Computed values

Q: What does HSE06 give for the point defect Al$_\text{Zn}$ in ordered Cd$_{0.5}$Zn$_{0.5}$Te [Cm, monoclinic] (site 2a at 0.75 0 0.42)?
A: The transition level above valence band (+1/0) is 1.82 eV and the transition level below conduction band (+1/0) is 0.02 eV.

Task: estimate the r2SCAN result for a configurationally random alloy of Cu$_2$ZnSi$_{0.625}$Ge$_{0.375}$S$_4$ [Pmn2$_1$, orthorhombic].
Answer: formation energy -0.63 eV per atom

Q: What does r2SCAN give for a (001) slab of simmonsite Na$_2$LiAlF$_6$ (terminated by a half layer of Na, with F beneath, from the bulk band edges)?
A: The electron affinity is -0.57 eV.

Task: estimate the r2SCAN result for L12 MnZn$_3$ [Pm$\bar{3}$m, cubic].
Answer: formation energy -0.10 eV per atom

Q: What does HSE06 give for C on O's site next to interstitial Cu in alpha-Al2O3 [R-3c] (remark: C_O–Cu_i(+5) can rearrange into a lower defect; C_O–Cu_i(+5) may not be converged; the host may rearrange around C_O–Cu_i(+5); a level of C_O–Cu_i may be missing)?
A: The metastable transition level above valence band (+6/+5) is 0.17 eV and the metastable transition level below conduction band (+6/+5) is 7.94 eV.

Task: estimate the HSE06 result for Fe on Mg's site in MgPdPt2O6 [Cmmm].
Answer: transition level above valence band (+1/0) 0.52 eV and transition level below conduction band (+1/0) 1.65 eV

Q: What does r2SCAN give for Si$_\text{As}$–O$_\text{As}$ in zinc-blende GaAs [F$\bar{4}$3m, cubic]?
A: The binding energy (positive if they attract) (O_As(+1) + Si_As(-1) → O_As–Si_As(0)) is 0.39 eV.

Task: estimate the r2SCAN result for a (112) slab of ordered Mg$_{0.5}$Hg$_{0.5}$S [P$\bar{4}$m2, tetragonal] (MgHgS$_2$-terminated, with MgHgS$_2$ beneath, from the bulk band edges).
Answer: electron affinity 4.72 eV

Task: estimate the r²SCAN+U result for the (010) surface of Ti3O5 [C2/m] (ending in Ti3O5 over Ti3O5, from the bulk band edges).
Answer: electron affinity 3.23 eV

Task: estimate the r2SCAN result for a (001) slab of LiIrB [Fddd, orthorhombic] (terminated by a half layer of Li, with Ir beneath).
Answer: tensile surface stress averaged over directions 1.1 N/m

Task: estimate the r2SCAN result for a (001) slab of SrGa$_4$ [I4/mmm, tetragonal] (terminated by a half layer of Sr, with Ga beneath).
Answer: work function 2.99 eV

Q: What does r²SCAN with HSE06 band edges give for N on Se's site in Cu6SnWSe8 [F-43m] (site 16e at 0.88 0.88 0.88)?
A: The transition level above valence band (0/-1) is 0.14 eV and the transition level below conduction band (0/-1) is 0.91 eV.

Q: What does r²SCAN with HSE06 band edges give for Na on Ca's site in Ca2(Se2O5)(SeO3) [P-1] (site 2i at 0.21 0.34 0.04, in the growth that favours it most)?
A: The formation energy with Fermi level at valence band top (charge +1) is 0.53 eV, the formation energy with Fermi level at valence band top (charge 0) is 0.91 eV and the formation energy with Fermi level at valence band top (charge -1) is 2.31 eV.

Q: What does r2SCAN give for the (10-10) surface of Ni2Ta9S6 [P-62m] (ending in half a plane of TaS2 over Ta)?
A: The outer atoms move out from slab middle (Ta) is -0.31 Å.

Task: estimate the r²SCAN+rVV10 result for the (001) surface of K3BAs2 [C2/c] (ending in K over As).
Answer: surface energy 0.34 J/m²

Task: estimate the r²SCAN with HSE06 band edges result for Mg on Mo's site in Sr2MgMoO6 [I4/m] (remark: further charges may be stable).
Answer: unpaired electrons (charge +1) 3, unpaired electrons (charge -2) 2, unpaired electrons (charge -3) 1 and unpaired electrons (charge -4) 0.00

Q: What does r²SCAN+U give for a (01$\bar{1}$) slab of Ca$_2$Fe$_3$O$_8$ [P$\bar{1}$, triclinic] (O-terminated, with O and Ca beneath)?
A: The outer atoms move out from slab middle (O) is -0.13 Å.

Q: What does r²SCAN with HSE06 band edges give for La on Ba's site in BaCu2Se2 [Pnma] (in the growth that favours it most) (remark: further charges may be stable)?
A: The formation energy with Fermi level at valence band top (charge +1) is 0.38 eV and the formation energy with Fermi level at valence band top (charge -1) is 4.14 eV.

Task: estimate the r2SCAN result for an isolated Mn solute atom in B2 FeCo [Pm$\bar{3}$m, cubic] (remark: it replaces Fe).
Answer: heat of solution at saturation -0.03 eV, change of volume 1.1 Å³ per solute atom and solute moment 3.4 μB

Q: What does r²SCAN+rVV10 with HSE06 band edges give for the point defect O$_\text{As}$ in CdInAsS [R3m, rhombohedral]?
A: The transition level above valence band (+1/0) is 0.91 eV and the transition level below conduction band (+1/0) is 0.01 eV.

Task: estimate the r²SCAN+U+rVV10 result for Fe$_7$Sb$_{10}$O$_{18}$Cl$_8$ [P$\bar{1}$, triclinic].
Answer: layer net moment 4 μB per formula unit, layer thickness between outermost nuclei 5.28 Å, layer spacing in the crystal 7.33 Å and shortest contact between layers 3.37 Å

Task: estimate the r²SCAN with HSE06 band edges result for the point defect V$_\text{Zn}$ in Zn$_3$BeO$_4$ [Pmn2$_1$, orthorhombic] (site 2a at 0 0.15 0).
Answer: emission width at 300 K (electron capture at charge -1) 0.59 eV

Task: estimate the r²SCAN+rVV10 result for a hole trapped by its own lattice distortion in Bi$_4$In$_2$S$_9$ [P$\bar{3}$c1, trigonal] (remark: no self-trapped carrier was found).
Answer: trapping energy 0.00 eV

Q: What does r²SCAN+rVV10 with HSE06 band edges give for Cl on S's site in Rb3Pr3P4S16 [P-1] (site 2i at 0.27 0.08 0.7, in the growth that favours it most)?
A: The formation energy with Fermi level at valence band top (charge +1) is -0.33 eV, the formation energy with Fermi level at valence band top (charge 0) is 1.23 eV and the formation energy with Fermi level at valence band top (charge -1) is 2.87 eV.